Calculations on a pair of neutral O and Te atoms in vacuum (lowest electronic state obtained, classical binary collision, repulsive part of the potential only, energy in the centre-of-mass frame) with scalar-relativistic LDA (remark: not checked against measurements) yield a MTCS at 100 eV of 3.10 Å², a MTCS at 300 eV of 1.85 Å², a MTCS at 1000 eV of 0.907 Å² and a MTCS at 3000 eV of 0.414 Å².

Calculations on a pair of neutral Fe and Lu atoms in vacuum (lowest electronic state obtained, classical binary collision, repulsive part of the potential only, energy in the centre-of-mass frame) with scalar-relativistic r2SCAN (remark: not checked against measurements) yield a MTCS at 100 eV of 3.76 Å², a MTCS at 300 eV of 2.51 Å², a MTCS at 1000 eV of 1.49 Å² and a MTCS at 3000 eV of 0.828 Å².